LaScTiIr2 in I-4m2, (100) surface, 4.3 Å film by vdW-DF -> E_vac − EF 2.30 eV
GaAl3N2Sb2 in Cmm2, Se substituting for Sb, on 1 of 8 sublattice sites by MS-B86bl -> near-Fermi-level density of states (DOS, window half-width ≈ 0.4 eV) 0.217 states/eV per atom
Mg8In3 in C2/m, (1 0 0) face, 14.4-Å-thick slab by r2SCAN meta-GGA -> surface energy σ 0.76 J m⁻²
Ta4AlC3 in P63/mmc by M11-L -> near-Fermi-level density of states (DOS, window half-width ≈ 0.4 eV) 0.319 states/eV per atom
RhIn4 in P4/mmm, (0 0 1) face, 6.0-Å-thick slab by r2SCAN meta-GGA -> surface energy σ 0.70 J m⁻²
Cd4Se3Te in P3m1, neutral Cd-on-Te antisite (site 1 of 2), 48-atom cell by r2SCAN meta-GGA -> mean outward displacement of first-shell atoms from the defect site 0.006 Å, maximum host-atom displacement 0.227 Å
Ba2MgAu4Si3 in P-4m2, Al substituting for Si (4-fold site), on 1 of 12 sublattice sites by HISS -> near-Fermi-level density of states (DOS, window half-width ≈ 0.4 eV) 0.326 states/eV per atom
LaPt3Al2 in Cmcm, (1 1 0) face, 12.7-Å-thick slab by HSE06 hybrid DFT -> calculated band-gap energy 0.00 eV
Nb3S4 in P63/m by MS-B86bl -> near-Fermi-level density of states (DOS, window half-width ≈ 0.4 eV) 0.425 states/eV per atom
NaFeAlH6 in P312, neutral Na vacancy, 72-atom cell by r2SCAN meta-GGA -> mean outward displacement of first-shell atoms from the defect site 0.002 Å, maximum host-atom displacement 0.100 Å
HgHfTiAg in Cmm2 by MACE-MPA-0 (machine-learned potential) -> C44 54.21 GPa, Poisson's ratio (Voigt–Reuss–Hill average) 0.331, polycrystalline longitudinal sound velocity 3.466 km/s, aggregate shear-wave velocity VS 1.744 km/s, elastic Debye temperature θD 215.5 K
Ge2Bi2Se5 in Cm, (0 1 0) face, 8.6-Å-thick slab by DFT (PBEsol) -> electron affinity 4.38 eV